{"compound": "Cd2AsN3", "space_group": "#36", "method": "PBEsol", "volume [Å³/atom]": 13.9}
{"compound": "MgY2Ni9", "space_group": "#160", "system": "+1.5% equibiaxial strain in (10-10)", "method": "HSE06", "computed energy band gap [eV]": 0.00}
{"compound": "WRu2Pt", "space_group": "#38", "method": "LDA", "computed energy band gap [eV]": 0.00}
{"compound": "bcc silver", "system": "at 2.5 gigapascals", "method": "SCC-DFTB (tight binding)", "D(E) averaged from about 0.2 eV below to about 0.2 eV above E_F [states/eV per atom]": 0.345, "avg. Fermi velocity v_F [10⁵ m/s]": 11.58}